Simulation summary

Cs2Tl3Cl5 (space group C2/m), (100) surface, 13.3 Å film | HSE06 hybrid DFT | IP 5.79 eV
ZnSnBi2 (space group I-42d), (110) surface, 9.1 Å film | HSE12s | IP 4.45 eV
GdTe2 (gadolinium ditelluride) (space group P4/nmm), (100)-oriented surface, slab thickness = 8.8 Å | HISS | IP 5.46 eV
BeCdHgTe3 (space group Cm), (010) surface, 8.7 Å film | HSE06 hybrid DFT | IP 5.62 eV
tetragonal YNbO4 (space group I41/a), (001) surface, 5.4 Å film | SCAN+rVV10 | IP 7.60 eV
Hg5SeTe4(010) (space group Cm), slab thickness = 4.6 Å | r2SCAN meta-GGA | IP 5.26 eV
ZnLi4N2(11-20) (space group R-3m), slab thickness = 5.4 Å | HSEsol | IP 4.43 eV
In5NP3As(010) (space group Cm), slab thickness = 8.1 Å | DFT-LDA | IP 5.37 eV